r2SCAN meta-GGA gives cubic aluminum vanadate in I-43d (temperature: 1000, phases: crystal) a volume of the crystal at 1000 K from ab initio molecular dynamics of 17.33 Å^3/atom.

r2SCAN+rVV10 gives Ca4Sn3Te7 in R-3m (temperature: 1000, phases: crystal) a volume of the crystal at 1000 K from ab initio molecular dynamics of 34.29 Å^3/atom.

r2SCAN meta-GGA gives tetragonal Nb₆HgAl in P4/nmm (temperature: 1000, phases: crystal) a volume of the crystal at 1000 K from ab initio molecular dynamics of 18.87 Å^3/atom.